Simulation summary

As5 In8 P3 in Amm2, no. 38 (Amm2 order with 42% unlike pairs) was studied in DFT-PBEsol, where its formation energy equals -0.19 eV per atom.

Cr3 Ge1 O8 in Pmmm, no. 47 was studied in DFT-PBE, where its magnetic moment equals 0.50 μB/atom.

Within DFT-r2SCAN, Co3 Fe1 Mn1 Pt3 in R-3m, no. 166 is found to have a magnetic moment of 1.63 μB/atom.

Al1 As1 In1 P1 in P3m1, no. 156 was studied in DFT-HSE06, where its calculated energy band gap equals 1.63 eV.